Calculated properties

[HSE06] YFe4P12 (Im-3): incompressibility = 171 GPa [experiment: bulk modulus 144 GPa (filled skutterudite)]
[HSE06] MoCoNi2 (I4/mmm), (100) surface plane, d_slab = 3.5 Å: computed energy gap = 0.00 eV
[r2SCAN] Ta4W3Mo4 (C2/m), neutral W monovacancy (V_W) (next to 3 Mo, 3 Ta and 2 W), 44-atom supercell, referenced to the pure elements: formation enthalpy = 4.21 eV
[r2SCAN] Ru2PtAl3 (Cmmm), neutral Al monovacancy (V_Al) (14-fold site), 24-atom host supercell: mean radial displacement of the defect's first coordination shell (positive outward) = -0.014 angstrom, largest host-atom relaxation distance = 0.049 angstrom
[r2SCAN] Li2Ba2SbBi (P-6m2), (11-20) surface plane, d_slab = 4.9 Å: VBM depth below vacuum = 2.82 eV
[r2SCAN+SOC] Pd3Pt2NiGe3 (Pm), substitutional Zn on the Pt site (Zn_Pt) (4-fold site), 1 in every 8 substituted: average DOS within approximately ±0.4 eV of the Fermi level = 0.207 states/eV per atom
[PBEsol] beta-Ag2CdI4 (I-42m), neutral I monovacancy (V_I), 35-atom host supercell: computed max. energy gap near EF = 1.286 eV, computed gap between the highest occupied and lowest unoccupied levels = 0.000 eV
[PBEsol] VSn2 (P6_222): formation enthalpy = 0.07 eV per atom
[HISS] Ba2CaAu (R3m), substitutional Rb on the Ba site (Rb_Ba) (12-fold site), 25% Rb doping: average DOS within approximately ±0.4 eV of the Fermi level = 0.814 states/eV per atom
[LDA] SrMgBiI (R-3m): computed Eg^dir = 1.292 eV
[r2SCAN] Cu3AsS4 (I-42m), substitutional Bi on the As site (Bi_As), 1 in every 4 substituted: average DOS within approximately ±0.4 eV of the Fermi level = 0.341 states/eV per atom
[SOGGA] LiRhS2 (P-3m1): volume = 15.1 Å^3/atom
[r2SCAN] YFeB (P4/nmm): net spin moment = 0.39 μB per atom
[r2SCAN] Ca2Ni4ZnP3 (P-4m2), neutral P monovacancy (V_P) (5-fold site), 30-atom host supercell: average DOS within approximately ±0.4 eV of the Fermi level = 0.469 states/eV per atom
[r2SCAN] La2AuZnSi2 (P-6m2), (11-20) surface plane, d_slab = 8.5 Å: surface formation energy = 1.28 J/m²
[HSE12s] SrAgAl6 (P4/mmm): average DOS within approximately ±0.4 eV of the Fermi level = 0.253 states/eV per atom